DFT results

C2 O1 Ti3 (space group #12), (010) surface, 9.1 Å film; LDA; density of states within about 0.2 eV of the Fermi level: 0.505 states/eV per atom
HfGa2-type TiAl2, Al-site Hg (Hg_Al) (next to 6 Al and 6 Ti), 1 in 16; mBEEF; density of states within about 0.4 eV of the Fermi level: 0.429 states/eV per atom
Ag1 Ni3 Sb1 Sn2 (space group #8); r2SCAN; density of states within about 0.2 eV of the Fermi level: 0.428 states/eV per atom
N4 Sc5 (space group #166), neutral missing Sc atom (v_Sc) (site 3 of 3), 36-atom cell; MVS; density of states within about 0.4 eV of the Fermi level: 0.143 states/eV per atom
In1 Li1 Ni1 Zr1 (space group #216); HSE06; calculated widest gap near the Fermi level: 0.827 eV; calculated gap between filled and empty levels: 0.827 eV
Al1 Cu3 (space group #194), (0001) surface, 8.4 Å film; HSE12s; calculated band gap: 0.00 eV
Al4 Au1 Pd1, (101) surface slab, about 14 Å thick ({111} on the underlying cubic axes), with Sn for the outermost Al; optB86b-vdW; work function: 4.39 eV
SrRuGe3 (space group I4mm), (100) surface, 11.1 Å film; vdW-DF-cx; density of states within about 0.2 eV of the Fermi level: 0.591 states/eV per atom
Cd4 Hg1 Se8 Zn3 (space group #8), neutral missing Cd atom (v_Cd) (site 1 of 4), 32-atom cell, from the pure elements; HSE06 (remark: doubtful: it includes the strain energy of another functional's geometry); formation energy: 4.17 eV
Al4 Ir1 Pt3 Sr2 (space group #115), neutral missing Pt atom (v_Pt) (4-fold site), 30-atom cell; r²SCAN+SOC; density of states within about 0.4 eV of the Fermi level: 0.429 states/eV per atom
Al1 As1 Ga2 N2 (space group #44), (100) surface, 3.4 Å film; MACE-MPA-0 (machine-learned potential); surface energy: 0.61 J/m2
HfZr2C3 (space group P-3m1), (10-10) surface, 14.2 Å film; r²SCAN+rVV10+SOC; surface energy: 4.23 J/m2
Ca1 H1 P1 Zn1 (space group #186), (11-20) surface, 4.0 Å film; r2SCAN; ionization potential: 4.71 eV
I6 Mg2 Mn1, neutral missing Mg atom (v_Mg) in a sheet, 36-atom cell; vdW-DF-C09; net spin moment of the cell: 18 μB; largest spin moment on one atom: 4.401 μB
Au5 In1 Sb2 (space group #11), (100) surface, 9.7 Å film; PBEsol; work function: 4.44 eV
Hf2 Ir1 O8 W1 (space group #35), neutral W on the Hf site (W_Hf) (site 1 of 2), 24-atom cell, from the pure elements; AM05 (remark: doubtful: it includes the strain energy of another functional's geometry); formation energy: 5.72 eV